Computed values

According to B3LYP-D4/C-PCM, the transition state in the aqueous oxidation of the Ge-Ge bond of GeH(GeH3)2-GeH3 (a cluster model of germanium) by H2O2 with F⁻ (3 further explicit waters, etchant at 1 mol/L, its parts already together, one-step oxidation; at this point: 2 Ge-O bonds form, Ge-Ge breaks, O-O breaks and H transfer) has a Ge–Ge_LG distance (LG: leaving group) of 2.550 angstrom, an imaginary frequency magnitude of 544 cm^-1, a Ge-O distance (forming bond) of 2.569 angstrom and a bond angle between the attacking and departing groups of 49 deg.

At the B3LYP-D4/C-PCM level, the second transition state in the aqueous cleavage of the Ge-Ge bond of Ge(OH)3-GeH3 (a cluster model of germanium) by water (helped by H3PO4) (3 further explicit waters, etchant at 1 mol/L, associative path; at this point: Ge-O forms and H transfer) shows a Ge–Ge_LG distance (LG: leaving group) of 2.458 angstrom, an imaginary frequency magnitude of 449 cm^-1, a Ge-O distance (forming bond) of 2.046 angstrom and a bond angle between the attacking and departing groups of 93 deg.

At the B3LYP-D4/C-PCM level, the first transition state in the aqueous oxidation of the Ge-Ge bond of GeH(OH)2-GeH3 (a cluster model of germanium) by H2O2 with NH3 (3 further explicit waters, etchant at 1 mol/L, its parts already together, multistep oxidation; at this point: Ge-O forms and H transfer) shows a Ge–Ge_LG distance (LG: leaving group) of 2.436 angstrom, an imaginary frequency magnitude of 715 cm^-1, a Ge-O distance (forming bond) of 2.492 angstrom and a bond angle between the attacking and departing groups of 80 deg.

According to B3LYP-D4/C-PCM, the second intermediate in the aqueous cleavage of the Ge-Ge bond of Ge(OH)2F-GeH3 (a cluster model of germanium) by water (3 further explicit waters, in pure water, associative path; at this point: with the bond broken and a new group on the center) has a Ge–Ge_LG distance (LG: leaving group) of 3.938 angstrom.